Computed values

Crystal & Space group & Case & Theory & Shortest Rh–Sb separation, defect charge 0 [Å] & Distance of the Rh atom from the lattice site, charge 0 [Å] \\
\hline
zinc-blende indium antimonide & #216 & Rh$_{\mathrm{In}}$ & r²SCAN+rVV10 & 2.54 & 0.15 \\